Y₄As₂TeSe (P2/m, no. 10) by r2SCAN+rVV10 => plasma frequency 4.12 eV, rms Fermi velocity 6.72 ×10⁵ m/s, resistivity times mean free path 20.4 ×10⁻¹⁶ Ω m², lowest plasma frequency 3.54 eV, highest plasma frequency 4.38 eV, resistivity times mean free path along best axis 18.1 ×10⁻¹⁶ Ω m²
NaCu(IO₃)₃ (P1̄, no. 2) by r²SCAN => sizes of spin moments (with spin-orbit coupling, Cu) 0.69 μB
TlPO₃ (P4̄2₁c, no. 114) by r²SCAN => mean Bader basin volume (Tl) 29.1 Å³, mean Bader basin volume (P) 2.9 Å³, mean Bader basin volume (O) 16.2 Å³
C14H14F3NO2 (P-1) by r2SCAN+rVV10 => field gradient Vzz (N) -8.30 ×10²¹ V/m², field gradient's asymmetry (N) 0.17, quadrupole coupling size (N) 4.10 MHz, highest NQR line (N) 3.25 MHz
Hf4AuSb (C2/m) by r²SCAN => mean Bader charge (Hf) 0.74 e, mean Bader charge (Au) -1.67 e, mean Bader charge (Sb) -1.30 e
YNbO₂(TeO₃)₂ (Cmce, no. 64) by r2SCAN shifted to the HSE06 gap => refractive index at long wavelengths 2.10, electronic permittivity 4.41, refractive index at 589 nm 2.16, birefringence at long wavelengths 0.153, birefringence at 589 nm 0.174, Abbe number 27
Ba3Mg4Si4 (Immm) by r²SCAN => elastic constant (C11) 88.4 GPa, elastic constant (C12) 29.6 GPa, elastic constant (C13) 24.1 GPa, elastic constant (C22) 83.9 GPa, elastic constant (C23) 13.4 GPa, elastic constant (C33) 107 GPa
PbCe2Br8 (C2/m) by r2SCAN+rVV10 shifted to the HSE06 gap => refractive index at long wavelengths 1.92, electronic permittivity 3.68, refractive index at 589 nm 1.95, birefringence at long wavelengths 0.111, birefringence at 589 nm 0.122, Abbe number 36
Ca2Ir2Sb (C2/c) by r²SCAN => elastic constant (C46) 3.5 GPa
Ba₂Sr₆Cu₃Co₅O₂₄ (P2, no. 3) by r2SCAN+U => magnetisation 0.39 T, spin polarisation at Fermi level -43 %
Ba₆RhP₂I₃ (C2/m, no. 12) by r2SCAN+rVV10 => volume 39 Å³/atom
CoPd₆Cu (P4/mmm, no. 123) by r²SCAN => states at the Fermi level per eV per atom of its element (Co 3d) 1.26, states at the Fermi level per eV per atom of its element (Pd 4d) 0.99, states at the Fermi level per eV per atom of its element (Cu 3d) 0.24
Ba₃PtAl₁₀O₂₀ (C2/m, no. 12) by r²SCAN => volume 12 Å³/atom
crednerite CuMnO₂ by r2SCAN+U => bulk over shear modulus 2.83, longitudinal sound speed 5.92 km/s, transverse sound speed 2.90 km/s, mean sound speed 3.26 km/s, Debye temperature 429 K, minimum lattice thermal conductivity 1.3 W/(m K)
NbFeCoAl (F4̄3m, no. 216) by r²SCAN => interband ε2 (0.5 eV) 17, interband ε2 (0.75 eV) 18, interband ε2 (1 eV) 21, interband ε2 (1.25 eV) 21, interband ε2 (1.5 eV) 21, interband ε2 (2 eV) 22
C₁₆H₁₃N₃O (Pc, no. 7) by r2SCAN+rVV10 shifted to the HSE06 gap => onset of direct absorption at 1 per μm 3.46 eV, computed onset above band gap 0.04 eV, onset of direct absorption at 10 per μm 3.70 eV, direct absorption at 589 nm 0.00 per μm, efficiency of an ideal solar cell 0.5 μm thick by direct absorption 1.4 %
Na2CuSnBr6 (R3) by r2SCAN+rVV10 => energy of formation -1.1 eV/atom
Ca₄SbAsBr₂ (P2/m, no. 10) by r2SCAN+rVV10 => mean electron mass 0.46 m_e
Ni₅Pd₁₂Pt (C2/m, no. 12) by r²SCAN => magnetisation 0.42 T, spin polarisation at Fermi level -68 %
BaCu₃Si₂ (C2/m, no. 12) by r²SCAN => interband ε2 (0.5 eV) 55, interband ε2 (0.75 eV) 29, interband ε2 (1 eV) 23, interband ε2 (1.25 eV) 23, interband ε2 (1.5 eV) 17, interband ε2 (2 eV) 12
C17H16F2O2 (P-1) by HSE06 => computed band gap 4.5 eV
C₁₄H₁₅BrN₂O₄ (P2₁, no. 4) by r2SCAN+rVV10 => mean electron mass 2.70 m_e
Sc₂Pt₃Si₂ (Pbam, no. 55) by r²SCAN => electrons per atom (filled shells, Sc 3d) 1.9, band centre from the Fermi level (filled shells, Sc 3d) -2.68 eV, electrons per atom (filled shells, Pt 5d) 8.9, band centre from the Fermi level (filled shells, Pt 5d) -4.28 eV, electrons per atom (filled shells, Si 3p) 3.0, band centre from the Fermi level (filled shells, Si 3p) -4.46 eV
AgFe₂S₃ (P2₁/c, no. 14) by r²SCAN => nearest neighbours (Fe–S) 2.23 Å, nearest neighbours (Ag–S) 2.50 Å